- brannerite-type zinc metavanadate, Mo substituting for vanadium (Mo(V)): DD-RSH-CAM (remark: further charges may be stable) transition level below conduction band (+1/0) 1.84 eV
- Ag₂O₉Ti₄ (C2/m), Nb substituting for Ti (Nb(Ti)), Wyck. 4i, x/a = 0.39, y/b = 0, z/c = 0.14: DD-RSH-CAM (remark: further charges may be stable) transition level below conduction band (+1/0) 1.21 eV
- Al₂MgO₆Ti (R3), Si substituting for Al (Si(Al)), position 3a, x/a = 0, y/b = 0, z/c = 0.21: DD-RSH-CAM (remark: further charges may be stable) transition level below conduction band (+1/0) 1.64 eV
- rhombohedral barium titanate (R3m), Nb substituting for Ti (Nb(Ti)): DD-RSH-CAM (remark: further charges may be stable) transition level below conduction band (+1/0) 1.51 eV
- Ca₄Nb₂O₉ (P2₁/c), Ca interstitial (Caᵢ): r2SCAN with HSE06 band edges (remark: further charges may be stable) transition level below conduction band (+2/+1) 0.70 eV
- Ba5V3O12F (P63/m), Mo on V's site: r2SCAN with HSE06 band edges transition level below conduction band (0/-1) 0.40 eV
- Hf3O3N2 (Cmcm), O vacancy, site 8f at 0 0.04 0.12: r2SCAN with HSE06 band edges (remark: further charges may be stable) transition level below conduction band (-1/-2) 0.13 eV
- thorium nitride fluoride (R3̄m), S substituting for F (S(F)): r2SCAN with HSE06 band edges transition level below conduction band (0/-1) 3.24 eV
- Cs₃LiO₁₆Ti₇ (P1), vanadium substituting for Li: r2SCAN with HSE06 band edges (remark: further charges may be stable) transition level below conduction band (+1/0) 0.05 eV
- Au₂F₈Zn (P2₁/c), Au antisite on the Zn site (Au(Zn)): r2SCAN with HSE06 band edges transition level below conduction band (0/-1) 0.60 eV
- AgO₄VZn (I4̄), Zn antisite on the Ag site (Zn(Ag)): r2SCAN with HSE06 band edges (remark: further charges may be stable) transition level below conduction band (+1/0) 0.81 eV
- Y4Zr3O12 (P-1), interstitial Zr: r2SCAN with HSE06 band edges transition level below conduction band (0/-1) 0.56 eV
- Ba₆Nb₄O₁₈Sn (R3̄m), La substituting for Ba (La(Ba)), Wyckoff site 6c, atomic coordinates 0, 0, 0.09: r2SCAN with HSE06 band edges (remark: further charges may be stable) transition level below conduction band (+1/0) 0.67 eV
- Ba2VN3 (Cmce), S on N's site, site 8f at 0 0.1 0.37: DD-RSH-CAM (remark: further charges may be stable) transition level below conduction band (+1/0) 1.07 eV
- columbite-type magnesium niobate, F substituting for O (F(O)), 8d: 0.08, 0.12, 0.59: r2SCAN with HSE06 band edges transition level below conduction band (+1/0) 1.08 eV, transition level below conduction band (0/-1) 0.91 eV
- Na₂O₇P₂Pd (C2/c), interstitial H atom (Hᵢ): r2SCAN with HSE06 band edges transition level below conduction band (0/-1) 1.07 eV